Calculated properties

Q: What does HSE06 hybrid DFT give for ordered Cu2Sn0.5Si0.5S3 (space group No. 8) (-2.4% isotropic strain within the (001) plane)?
A: The distance from tin to the furthest atom in its first coordination sphere is 2.512 Å and the strain perpendicular to the (001) plane is 1.533 %.